DFT results

Hf2TiTe6, neutral missing Hf atom in a sheet, 27-atom host supercell by r2SCAN -> thickness excluding van der Waals radii 3.603 Å, average displacement of first-nearest-neighbor atoms away from the defect site -0.024 Å, maximum displacement of a host atom from its unrelaxed position 0.209 Å
WMoSSe3 (space group Pmm2), P substituting for S, 1 in 8 by rVV10 -> substitutional energy 1.6 eV
MgZn3Si2O8 (space group Imm2, orthorhombic), substitutional Li impurity at the Mg site, site fraction 1/4 by PBEsol -> total magnetic moment per cell 0.910 μB, max. atomic spin moment ms 0.062 μB
SrSn2Se3 (space group P-3m1), As substituting for Se (next to 6 Sn), 1 in 12 by optPBE-vdW (remark: doubtful: the moment doesn't fit the electron count, so bands are partly filled on this k-mesh) -> calculated largest Eg near the Fermi energy 0.315 eV, calculated energy of the lowest unoccupied state relative to the highest occupied state 0.000 eV
CsZnBr3 (space group C2/m), (001) surface, 11.6 Å film by TPSS (remark: doubtful: it includes the strain energy of another functional's geometry) -> surface energy γ 0.0 J/m^2
CsPbAs (space group R3m, rhombohedral), (010) slab, 15.3 Å slab by r2SCAN+rVV10 -> EA 2.4 eV
Y3Ge2 (space group P4/mbm, tetragonal) by HSE06 (remark: doubtful: it includes the strain energy of another functional's geometry) -> ΔEf -0.9 eV per atom
MnCo5Ga2 (space group I4/mmm, tetragonal), (100) slab, 6.0 Å slab by PBEsol -> surface energy γ 2.1 J/m^2